Formula  Symmetry  experimental value  Method  Result
monoclinic Tl₃CrNp₂S₆  C2/m  -  r2SCAN shifted to the HSE06 gap  calculated absorption onset energy minus bandgap 0.13 eV; energy at which direct absorption first reaches 10 per micrometre 1.08 eV; α at 589 nm (direct transitions only) 9.9 per μm; ideal PCE at 0.5 μm absorber thickness (direct transitions only) 26.2 %
triclinic Ca₂MnN₃  P-1  -  r2SCAN meta-GGA  calculated smallest direct gap 0.55 eV
orthorhombic Ca₅LaGa₆  Cmmm  -  r2SCAN meta-GGA  σ_abs/V for a small spherical nanoparticle in water at λ = 400–700 nm 20 μm²/μm³; σ_abs/V for a small spherical nanoparticle in water at λ = 700–1350 nm 5.9 μm²/μm³
CdMnInCl5  C2/c  -  r2SCAN+U+rVV10  calculated energy band gap 3.22 eV
orthorhombic Y₂CrVO₈  F222  -  r2SCAN+U  mean Bader charge on yttrium atoms 2.31 e; mean Bader charge on chromium atoms 2.11 e; mean Bader charge on vanadium atoms 2.29 e; mean Bader charge on oxygen atoms -1.13 e
orthorhombic Nb₃SnH₂  Ama2  -  r2SCAN meta-GGA  1s-projected electron count per H site in the occupied bands 1.0; band center ε_1s − E_F of occupied H states -7.46 eV
tetragonal Ni₂PtZn  I-4m2  -  r2SCAN meta-GGA  average atomic basin volume of nickel from Bader analysis 10.9 Å3; average atomic basin volume of platinum from Bader analysis 17.8 Å3; average atomic basin volume of zinc from Bader analysis 10.2 Å3
tetragonal Ag₂MnGaS₄  I-4  -  r2SCAN meta-GGA  volume 21.6 Å³ per atom
orthorhombic LaGeF  Cmcm  -  r2SCAN meta-GGA  unscreened free-electron (Drude) plasma energy 1.89 eV; minimum unscreened ħω_p over polarizations 0.54 eV; first (lowest) plasmon energy 0.60 eV; extent of the optically clear region above the plasmon energy 0.00 eV; solar absorptance at zero transmittance 63 %; visible transmittance T_vis at a film thickness of 10 nm 36 %
tetragonal BaAl₂S₄  I422  BaAl2S4 (cubic, Pa-3): band gap = 4.1 eV  r2SCAN+rVV10  calculated smallest direct gap 4.13 eV
triclinic Na₂FeSnF₆  P1  -  HSE06 hybrid DFT  highest Fe on-site moment magnitude within atom-centered spheres 3.47 μB
monoclinic C₁₃H₁₆O₂  C2  -  r2SCAN+rVV10  2p-projected electron count per C site in the occupied bands 2.9; occupied C 2p band center relative to the valence band maximum -4.51 eV; 1s-projected electron count per H site in the occupied bands 0.7; occupied H 1s band center relative to the valence band maximum -5.07 eV; 2p-projected electron count per O site in the occupied bands 4.7; occupied O 2p band center relative to the valence band maximum -3.49 eV
triclinic CsHg₂MnI₈  P-1  -  r2SCAN+U+rVV10  absolute local spin moment on Mn including SOC 4.46 μB; total spin moment (SOC included) 4.26 μB per formula unit
monoclinic Y₂RhAl  P2₁/m  -  r2SCAN meta-GGA  average atomic basin volume of yttrium from Bader analysis 17.7 Å3; average atomic basin volume of rhodium from Bader analysis 32.8 Å3; average atomic basin volume of aluminum from Bader analysis 25.3 Å3
orthorhombic SrRhGe₂  Cmcm  -  r2SCAN meta-GGA  electronic DOS at the Fermi energy 0.45 per eV per atom
cubic V₂Cu₃Ga₈  I-43d  -  r2SCAN meta-GGA  minimum Cu–Ga interatomic distance 2.53 Å; minimum V–Ga interatomic distance 2.53 Å